DFT results

formula & case & functional & remark & quadrupole coupling C_Q of ¹⁷O [MHz] & field-gradient asymmetry η \\
\hline
amorphous InGaZnO4 cooled from the melt at 3 K/ps & O atom (bonded to 3 In and 1 Zn; 3.43 Å from the defect) at an O vacancy (charge +2; the missing O was bonded to 1 In and 2 Ga; nearest metals Ga at 2.2 Å, In at 2.5 Å, Ga at 2.7 Å, Ga at 3.2 Å and In at 3.7 Å) & r²SCAN & such values missed their lab check; a learned potential made the glass; includes a lasting rearrangement of the glass; the sign means little, as η is near 1 & -2.48 & 0.97 \\